Q: What does HSE06-D3(BJ)//r2SCAN+rVV10 with a ωB97M-V cluster correction give for the reaction O-H* + O-GaCl2* → (O)2GaCl* + HCl (later ligand exchange; following O-H* + GaCl3 → O-GaCl2* + HCl; the grafted Ga is bonded to one O and one OH of the surface) on OH-covered a-SiO2 with 4.1 OH sites per nm² (cell area 1.45 nm²) (remark: r2SCAN+rVV10 missed its lab check on barriers; one patch of a glass that a learned potential made)?
A: The E_a is 1.45 eV.